Computed values

tetragonal iridium germanide (Ir5Ge7) in I4mm, neutral iridium antisite on the germanium site (site 3 of 3), Ge-rich environment, 36 atoms per supercell / vdW-DF-cx (remark: doubtful: it includes the strain energy of another functional's geometry) / formation energy E_f 2.39 eV
SrAl2S4 in Cccm, neutral O interstitial, 28-atom cell, from the pure elements / SevenNet-0 (machine-learned potential) / formation energy E_f -0.86 eV
hexagonal titanium palladium germanide (TiPdGe) in P-6m2, neutral titanium antisite on the germanium site, 36-atom supercell, referenced to the pure elements / revTPSS (remark: doubtful: it includes the strain energy of another functional's geometry) / formation energy E_f 1.91 eV
tetragonal intermetallic Sc2MnPt9 in P4/mmm, neutral platinum vacancy (site 4 of 4), 24-atom supercell, referenced to the pure elements / DFT-LDA (remark: doubtful: it includes the strain energy of another functional's geometry) / formation energy E_f 2.33 eV
PbCdSn2Te4 in P2/m, neutral Te vacancy (next to 1 Cd, 2 Pb and 3 Sn), 32-atom cell, from the pure elements / SevenNet-0 (machine-learned potential) / formation energy E_f 1.06 eV
tetragonal intermetallic Zr2Cu2Zn in P4/mbm, neutral zinc vacancy, 30-atom supercell, referenced to the pure elements / HSE06 hybrid DFT (remark: doubtful: it includes the strain energy of another functional's geometry) / formation energy E_f 2.80 eV
Sc2ZrGa9 in P4/mmm, neutral O interstitial, 24-atom cell, from the pure elements / r2SCAN meta-GGA / formation energy E_f -1.95 eV
triclinic CrPSe4 in P-1, neutral selenium vacancy (site 2 of 4), 36-atom supercell, referenced to the pure elements / MACE-MPA-0 (machine-learned potential) (remark: doubtful: it includes the strain energy of another functional's geometry) / formation energy E_f 0.83 eV
trigonal Pb6S2Se3Te in P-3m1, neutral selenium vacancy (site 1 of 2), 48-atom supercell, referenced to the pure elements / HSE06 hybrid DFT / formation energy E_f 2.38 eV
triclinic Sc5GeSe5 in P-1, neutral native scandium interstitial, 33-atom supercell, referenced to the pure elements / HSE06 hybrid DFT (remark: doubtful: it includes the strain energy of another functional's geometry) / formation energy E_f -1.13 eV
tetragonal intermetallic CuAl4 in I4/mmm, neutral oxygen interstitial defect, Al-rich environment, 25 atoms per supercell / DFT (PBEsol) / formation energy E_f -3.36 eV
trigonal potassium silver ruthenium chloride (KAgRuCl6) in P312, neutral native silver interstitial, 27-atom supercell, referenced to the pure elements / r2SCAN meta-GGA / formation energy E_f -0.73 eV
monoclinic ordered Sn0.4Si0.1Ge0.5 in Cm, neutral silicon antisite on the tin site (site 2 of 4), 30-atom supercell, referenced to the pure elements / DFT (PBEsol) / formation energy E_f 0.13 eV
orthorhombic niobium tungsten molybdenum selenide (NbWMo2Se8) in Imm2, neutral selenium vacancy (site 2 of 4), 24-atom supercell, referenced to the pure elements / r2SCAN meta-GGA (remark: doubtful: it includes the strain energy of another functional's geometry) / formation energy E_f 3.19 eV
Ti3PtC2 in P63/mmc, neutral Ti vacancy (6-fold site), 48-atom cell, from the pure elements / HSE06 hybrid DFT (remark: doubtful: it includes the strain energy of another functional's geometry) / formation energy E_f 7.83 eV
monoclinic Pt2Ti2S3Se5 in Pm, neutral sulfur vacancy (site 1 of 3), 24-atom supercell, referenced to the pure elements / rVV10 / formation energy E_f 3.02 eV